Computed values

Within optB88-vdW, the neutral Zn self-interstitial in Zn$_{7}$SSe$_{6}$ (Imm2) (28-atom cell, from the pure elements) (remark: doubtful: it includes the strain energy of another functional's geometry) is found to have a formation energy E$_{f}$ of 2.90 eV.
Within MACE-MPA-0 (machine-learned potential), GaNiLa$_{2}$Si$_{2}$(1 0 0) (Imm2) (8.3 Å film) is found to have a surface formation energy of 1.12 J m⁻².
Within DFT-PBEsol, La2Y2Ge2O (I4/mmm) is found to have a frequency of the lowest Γ-point optical mode (negative values denote imaginary frequencies) of 78.17 cm⁻¹.
Ga$_{2}$Sc$_{3}$N$_{5}$(0 0 1) (Immm) (7.7 Å film) was studied in HISS, where its computed energy band gap equals 1.38 eV.
Ta$_{7}$GeCo$_{4}$ (Cm) (middle pair) was studied in r2SCAN+SOC (remark: doubtful: the average over energy may be far from the value at the Fermi level itself, and can even change the other way), where its electronic density of states near the Fermi level (within about 0.4 eV) equals 0.837 states/eV per atom.
Within HSEsol, Ag4CuAl3 (P2/m) is found to have an electronic density of states near the Fermi level (within about 0.2 eV) of 0.229 states/eV per atom.
Within DFT-PBEsol, Rh$_{2}$Zr$_{2}$SbAs (P-4m2) is found to have a bulk modulus B$_{0}$ of 157 GPa.
A neutral As-site vacancy (next to 3 Al, 1 As and 1 In) in AlInAs$_{2}$ (Amm2) (48-atom cell) was studied in HSEsol, where its electronic density of states near the Fermi level (within about 0.4 eV) equals 0.255 states/eV per atom.
Ga$_{4}$Co$_{5}$Ge (P4/mmm) was studied in DFT-HSE06, where its electronic density of states near the Fermi level (within about 0.2 eV) equals 0.295 states/eV per atom, its DOS spin polarization near E$_{F}$ equals -12.81 % and its maximum site-projected spin moment equals 1.111 Bohr magnetons.
Within PET-MAD-S 1.6 (machine-learned potential), ZrAg$_{2}$Sr$_{2}$S$_{5}$ (C2/m) is found to have an E$_{form}$ of -1.60 eV atom⁻¹.
Within DFT-r2SCAN, a substitutional S impurity at the Te site in La$_{2}$PTe (R-3m) (1 in 7) is found to have an electronic density of states near the Fermi level (within about 0.4 eV) of 0.412 states/eV per atom.
Within MACE-MPA-0 (machine-learned potential), a substitutional In impurity at the Sn site in Bi$_{2}$SnGa$_{2}$ (I4/mmm) (1 in 5) is found to have a substitution energy E$_{sub}$ of -0.34 eV.
Within DFT-HSE06, a substitutional Ru impurity at the Sr site in tetragonal HfSrO$_{3}$ (1 in 6) is found to have a lattice constant a of 5.693 angstrom, a unit-cell edge length c of 8.236 angstrom, an average bond length at the dopant site (8 nearest neighbors) of 2.631 angstrom and a volume change per atom of -1.511 %.
Within DFT-PBEsol, Ni$_{3}$PdFe$_{2}$Mn$_{2}$(1 1 0) (P4/mmm) (9.3 Å film) is found to have a total magnetic moment per atom of 1.92 μB/atom.
The neutral Se self-interstitial in Sc$_{2}$Se$_{3}$ (C2/c) (30-atom cell, Se-rich) was studied in DFT-HSE06 (remark: doubtful: it includes the strain energy of another functional's geometry), where its formation energy E$_{f}$ equals 1.39 eV.
The (10-10) surface of Zr6CuAs2 (P-62m) (12.8 Å film) was studied in DFT (LDA), where its electronic density of states near the Fermi level (within about 0.2 eV) equals 1.033 states/eV per atom.
Within DFT-HSE06, an ultrathin sheet of PtSnO$_{4}$ is found to have a computed maximum gap around the Fermi energy of 3.836 eV and a computed gap between the highest occupied and lowest unoccupied levels of 3.836 eV.
Within DFT (LDA), SnHf$_{2}$GeO$_{8}$ (I-4m2) (remark: doubtful) is found to have a m$_{h}$* (harmonic average over directions) of 1.550 m0.
Within DFT-r2SCAN, a neutral Ir-site vacancy in IrMg$_{4}$Ca (Pmma) (24-atom cell, from the pure elements) is found to have a formation energy E$_{f}$ of 1.82 eV.
A neutral Co-on-Sn antisite defect in SnCo$_{2}$Mn (P4/mmm) (32-atom cell) was studied in DFT (LDA), where its electronic density of states near the Fermi level (within about 0.4 eV) equals 0.749 states/eV per atom, its DOS spin polarization near E$_{F}$ equals 2.64 %, its net magnetic moment of the simulation cell (spin only) equals 43.82 Bohr magnetons and its maximum site-projected spin moment equals 3.133 Bohr magnetons.
A neutral Al-site vacancy in AlFe$_{2}$Ti (Fm-3m) (32-atom cell, from the pure elements) was studied in DFT-PBEsol, where its formation energy E$_{f}$ equals 4.82 eV.
Within vdW-DF2, C15 TiCo2 (Fd-3m) is found to have a total magnetic moment per atom of 0.34 μB/atom.
Within DFT-PBEsol, Pd substituting for Si in Bi4Si3O12 (I-43d) (1 in 6) is found to have a net magnetic moment of the simulation cell (spin only) of 2 Bohr magnetons and a maximum site-projected spin moment of 0.655 Bohr magnetons.
A substitutional Sr impurity at the K site in TaHfK$_{2}$O$_{6}$ (Fm-3m) (1 in 8) was studied in r2SCAN+D3(BJ)-ATM, where its substitution energy E$_{sub}$ equals -4.98 eV.